Simulation summary

Within DFT-PBEsol, spinel Y2CdS4 in Fd-3m, cubic is found to have a cell volume per atom of 25 Å³ per atom.
NiAgCu12Ge2 in Imm2, orthorhombic (-2.4% biaxial strain in the (001) plane) was studied in PET-OMat-S (machine-learned potential), where its cell volume per atom equals 12 Å³ per atom.
Within DFT-r2SCAN, Sc2AgZn in Pmma, orthorhombic is found to have a cell volume per atom of 19 Å³ per atom.
Within PET-OMat-S (machine-learned potential), Pt3In2 in P63/mmc, hexagonal (-1% uniaxial strain along [1-100]) is found to have a cell volume per atom of 19 Å³ per atom.